We ran PBE+D3(BJ) on W<sub>3</sub>SnS<sub>6</sub>Se<sub>2</sub> (space group Pm, no. 6) (ε<sub>biax</sub> = +3% in the (001) plane) and found that its longest distance from S to its first shell of neighbours is 2.637 Å and its strain normal to the (001) plane is -1.198 %.
When MnNi<sub>2</sub>SnS<sub>6</sub> (space group Cm, no. 8) (ε<sub>biax</sub> = -1.5% in the (001) plane) is calculated with rev-vdW-DF2, the longest distance from S to its first shell of neighbours is 2.542 Å and the strain normal to the (001) plane is 1.254 %.
We ran DFT-PBE on AgCuAs2S2 (space group Pmn21) (+1% biaxial strain in the (001) plane) and found that its longest distance from S to its first shell of neighbours is 2.544 Å and its strain normal to the (001) plane is -1.193 %.
When YCuOS (space group Pmm2, no. 25) (ε<sub>biax</sub> = +0.8% in the (001) plane) is calculated with DFT-PBEsol, the longest distance from S to its first shell of neighbours is 2.336 Å.
We ran PBE+D3(BJ) on Ta<sub>3</sub>WS<sub>8</sub> (space group Imm2, no. 44) and found that its longest distance from S to its first shell of neighbours is 2.466 Å.
We ran rev-vdW-DF2 on PdSeS (space group P21/c) (-1% uniaxial strain along [001]) and found that its longest distance from S to its first shell of neighbours is 2.366 Å and its mean transverse strain is 0.817 %.
When NbW2MoS8 (space group Pmm2) (+3% biaxial strain in the (010) plane) is calculated with r2SCAN+D3(BJ), the longest distance from S to its first shell of neighbours is 2.474 Å and the strain normal to the (010) plane is -0.874 %.
We ran DFT-PBE on AgCu4As3S4 (space group Pm) (at 2 GPa) and found that its longest distance from S to its first shell of neighbours is 2.426 Å and its change in volume is -3.327 %.
We ran PBE+D3(BJ) on W<sub>2</sub>Mo<sub>2</sub>S<sub>7</sub>Se (space group Cm, no. 8) (ε_[001] = -1%, uniaxial) and found that its longest distance from S to its first shell of neighbours is 2.409 Å and its mean transverse strain is 0.180 %.
When ZrSnS<sub>4</sub> (space group P2/m, no. 10) (ε_[001] = -1%, uniaxial) is calculated with PBE+D3(BJ), the longest distance from S to its first shell of neighbours is 2.630 Å and the mean transverse strain is 0.346 %.
When In6TeSSe4 (space group Cm) (-2.4% biaxial strain in the (001) plane) is calculated with PBE+D3(BJ), the longest distance from S to its first shell of neighbours is 2.594 Å and the strain normal to the (001) plane is 5.643 %.
We ran DFT-PBEsol on BaZnOS (space group Cmcm, no. 63) (ε<sub>biax</sub> = +2.4% in the (100) plane) and found that its longest distance from S to its first shell of neighbours is 2.306 Å and its strain normal to the (100) plane is -1.338 %.